Compound & Symmetry & System & Method & A$_{iso}$(¹³C) [MHz] & Dipolar part of the ¹³C hyperfine interaction, (A∥ − A$_{iso}$)/2 [MHz] & Atomic spin population (Voronoi partitioning) [electrons] \\
\hline
4H-SiC & P63mc & C on Si's site next to interstitial H, 4H polytype, charge 0, spin 1/2, on the hexagonal site of Si, about Cs symmetry, nucleus: C with 3 C at 1.57 Å and 1 H at 1.65 Å, part of the defect and with the most spin & DD-PBE0 on HSE06 geometries & 89.3 & 59.1 & 0.499 \\